When Ga2 S1 Te2 (Cc) is calculated with LDA (remark: doubtful: it includes the strain energy of another functional's geometry), the formation energy is -0.4 eV per atom. When Ir1 Sb1 Te1 (P2_13) is calculated with PBEsol, the formation energy is -0.4 eV per atom. When Ag1 Al1 La1 Si2 (I4mm) is calculated with PET-OMat-S (machine-learned potential), the formation energy is -0.4 eV per atom. We ran PBEsol on ordered Cd0.75Hg0.25Se0.25Te0.75 (R3m) and found that its formation energy is -0.3 eV per atom. When Au2 Cu1 In1 (P4/mmm) is calculated with vdW-DF-C09, the formation energy is -0.1 eV per atom. We ran r2SCAN on Cu2 In2 S1 Se4 Zn1 (Cm) and found that its formation energy is -0.6 eV per atom. When N2 S1 Zr2 (I4/mmm) is calculated with PBEsol, the formation energy is -1.6 eV per atom. When MgZn4STe4 (I-4) is calculated with MACE-MPA-0 (machine-learned potential), the formation energy is -0.6 eV per atom.